{"compound": "otherwise H-covered Si(001)-2×1", "system": "reaction PHC(CH3)3* → PH2* + CH2C(CH3)2(g) (β-hydride elimination; the group's β H atom goes to the P atom that bore the alkyl) at the two atoms of one dimer (Si-PHC(CH3)3 and Si-H), 2.36 nm² cell", "method": "r2SCAN+rVV10", "remark": "not checked against measurements; a lower path may exist; a structure isn't fully relaxed", "activation barrier [eV]": 2.45, "reverse barrier (from the adsorbed products) [eV]": 1.55}
{"compound": "clean Ge(001)-(2×1) apart from the reaction site", "system": "reaction PHC(CH3)3* → PC(CH3)3* + H* (decomposition of an adsorbed fragment; the group's H moves to a surface Ge atom that is three or more bonds from its site, and its P atom bonds to a surface Ge atom that is two bonds from its site) at the two atoms of one dimer (Ge-PHC(CH3)3 and Ge-H), 2.56 nm² supercell", "method": "rev-vdW-DF2//r2SCAN+rVV10", "remark": "r2SCAN+rVV10 missed its lab check on barriers", "activation barrier [eV]": 1.25, "reverse barrier [eV]": 0.95}
{"compound": "amorphous SiO2 with 4.1 F/nm²", "system": "ligand transfer F* + BBr3 → Br* + BFBr2, which hands Br to a top Si atom (originally bonded to 3 O and 1 F), 1.45 nm² supercell", "method": "rev-vdW-DF2//r2SCAN+rVV10", "remark": "r2SCAN+rVV10 missed its lab check on barriers; one patch of a glass that a learned potential made; the surface is metastable, as it has a lower form", "activation barrier (from the adsorbed state) [eV]": 1.53, "transition-state energy (relative to the separated reactants) [eV]": 1.10, "reverse barrier (from the adsorbed products) [eV]": 1.37, "overall barrier (largest rise from any state to a later one, desorption included) [eV]": 1.53}
{"compound": "AlN(10-10), with one OH on each top Al and one H on each top N", "system": "reaction O-H* + ZnEt2 → O-ZnEt* + C2H6 (first ligand exchange), 0.93 nm² cell", "method": "RPBE//r2SCAN+rVV10", "remark": "r2SCAN+rVV10 missed its lab check on barriers", "activation barrier (from the adsorbed state) [eV]": 0.60, "transition-state energy (relative to the separated reactants) [eV]": 1.16, "reverse barrier (from the adsorbed products) [eV]": 1.79, "overall barrier (largest rise from any state to a later one, desorption included) [eV]": 1.16}